DFT results

NH2/NH-terminated amorphous Si3N4 (4.3 NH2/nm², 4.3 NH/nm²), band of the scissor of NH2 bonded to Si (4 modes per cell) at the reacting site after the step N-H* + SiMe3(NMe2) → N-SiMe3* + HNMe2, supercell cross-section 1.2 nm² | r2SCAN+rVV10 (remark: such values missed their lab check in r2SCAN+rVV10; one small patch, and a learned potential made the glass; the product may have lower forms) | harmonic wavenumber of the band's lowest mode: 1531 cm-1 | harmonic wavenumber of the band's highest mode: 1587 cm-1 | harmonic wavenumber (as seen by a field normal to the surface): 1556 cm-1 | harmonic wavenumber (as seen by a field parallel to the surface): 1550 cm-1
Q³ α-cristobalite SiO2(101) surface (4.9 SiOH nm⁻²), band of the Si-O stretch of OH bonded to Si (mixed with the bend of OH bonded to Si; motion of the slab's own bonds; 6 modes per cell) at the reacting site before the step La-O-H* + HfCl4 → La-O-HfCl3* + HCl (earlier: LaCp3 binds at O-H and loses Cp as CpH, then H2O replaces the grafted group's Cp with OH, releasing CpH (twice)), supercell cross-section 1.6 nm² | r2SCAN+rVV10 (remark: such values missed their lab check in r2SCAN+rVV10; other bonds also changed, which the equation doesn't show) | harmonic wavenumber of the band's lowest mode: 864 cm-1 | harmonic wavenumber of the band's highest mode: 924 cm-1 | harmonic wavenumber (as seen by a field normal to the surface): 920 cm-1 | harmonic wavenumber (as seen by a field parallel to the surface): 876 cm-1
2×1-reconstructed (100) face of silicon with one hydrogen atom chemisorbed on every dimer atom, band of the rock of CH3 bonded to C (mixed with the C-C stretch of CH3 bonded to C; rock of CH2 bonded to C and N; the higher in wavenumber of 2 such; 7 modes per cell) at the reacting site after the step Si-H* + Hf(NEt2)4 → Si-Hf(NEt2)3* + HNEt2, supercell cross-section 1.2 nm² | r2SCAN+rVV10 (remark: the product may have lower forms) | harmonic wavenumber of the band's lowest mode: 1073 cm-1 | harmonic wavenumber of the band's highest mode: 1132 cm-1 | harmonic wavenumber (as seen by a field normal to the surface): 1123 cm-1 | harmonic wavenumber (as seen by a field parallel to the surface): 1090 cm-1